DFT results

the scandium silver carbide Sc$_{2}$Ag$_{2}$C (R$\bar{3}$m, #166) was studied in PBEsol, where its computed band gap equals 0.00 eV.
ordered Zr$_{0.5}$Ti$_{0.5}$S$_{2}$ (P2/m, #10) was studied in HSE06+D3(BJ), where its computed band gap equals 0.71 eV.